First-principles data

SiO2 on (001) silicon, Si atom (bonded to 3 Si at 2.35 to 2.40 Å; 0.0 Å from the defect's centre; 0.4 Å into the Si from the interface) at a Si dangling bond (backed by three Si, a model of the Pb1 centre) (charge -1; 0.4 Å into the Si from the interface) in a stack by PBEsol ΔSCF on HSE06 geometries (remark: atoms' shifts narrowly missed their lab check; one small model of the interface; the frozen core made Si's shifts 12% too large in test molecules) → Si 2p core-level shift relative to the mean binding energy inside defect-free Si -1.31 eV, Si 2p core-level shift in the initial-state approximation, relative to the average for atoms inside the silicon in the absence of the defect -1.38 eV, Si 2p final-state shift, referenced to the mean peak position in the interior of the pristine Si 0.07 eV